Calculated properties

Q: What does DFT-PBEsol give for NbWCo6 in P-6m2 (+1.2% biaxial strain in the (0001) plane)?
A: The out-of-plane strain ε<sub>⊥</sub> for the (0001) orientation is -0.759 %.

Task: estimate the PBE+D3(BJ) result for MoS<sub>8</sub>W<sub>3</sub> in P-6m2 ((0001) biaxial strain, ε = -1.5%).
Answer: out-of-plane strain ε<sub>⊥</sub> for the (0001) orientation 0.503 %

Q: What does DFT-PBE give for GeSi<sub>3</sub> in P3m1 ((0001) biaxial strain, ε = +1.2%)?
A: The out-of-plane strain ε<sub>⊥</sub> for the (0001) orientation is -0.323 %.

Q: What does DFT (r2SCAN) give for Ti2CN in R-3m (+3% biaxial strain in the (0001) plane)?
A: The out-of-plane strain ε<sub>⊥</sub> for the (0001) orientation is -1.513 %.

Task: estimate the DFT-PBE result for NaLiTaNbO6 in R3 (+1.2% biaxial strain in the (0001) plane).
Answer: out-of-plane strain ε<sub>⊥</sub> for the (0001) orientation -0.648 %

Q: What does DFT-PBEsol give for Al<sub>2</sub>Ga<sub>3</sub>InSb<sub>6</sub> in P31m ((0001) biaxial strain, ε = +1.2%)?
A: The out-of-plane strain ε<sub>⊥</sub> for the (0001) orientation is -0.525 %.

Task: estimate the DFT (r2SCAN) result for Br<sub>2</sub>CdP<sub>2</sub>Y<sub>2</sub> in R3m ((0001) biaxial strain, ε = +0.75%).
Answer: out-of-plane strain ε<sub>⊥</sub> for the (0001) orientation -0.637 %

Task: estimate the DFT-PBEsol result for Ge<sub>3</sub>Si<sub>2</sub> in R-3m ((0001) biaxial strain, ε = +1.2%).
Answer: out-of-plane strain ε<sub>⊥</sub> for the (0001) orientation -0.463 %

Q: What does DFT-PBEsol give for hexagonal diplatinum silicide ((0001) biaxial strain, ε = -3%)?
A: The out-of-plane strain ε<sub>⊥</sub> for the (0001) orientation is 4.870 %.

Q: What does DFT-PBEsol give for wurtzite silicon carbide ((0001) biaxial strain, ε = +1%)?
A: The out-of-plane strain ε<sub>⊥</sub> for the (0001) orientation is -0.202 %.

Task: estimate the DFT-PBEsol result for ScGaO3 in P63/mmc (-1% biaxial strain in the (0001) plane).
Answer: out-of-plane strain ε<sub>⊥</sub> for the (0001) orientation 1.019 %

Task: estimate the DFT-PBE result for CoO<sub>2</sub>Pt in R-3m ((0001) biaxial strain, ε = -2.25%).
Answer: out-of-plane strain ε<sub>⊥</sub> for the (0001) orientation 1.180 %